tetragonal (P42/nmc) Hf0.5Zr0.5O2 with V on 12.5% of the cation sites and N on 6.25% of the anion sites, stress-free, one quasi-random Hf14Zr14V4O60N4 cell by r2SCAN+rVV10 (remark: the tetragonal cell is distorted, and is tetragonal only on average) → mean Born dynamical charge of V 4.78 e, mean Born dynamical charge of Hf 5.38 e, mean Born dynamical charge of Zr 5.47 e, mean Born dynamical charge of O -2.69 e, mean Born dynamical charge of N -2.47 e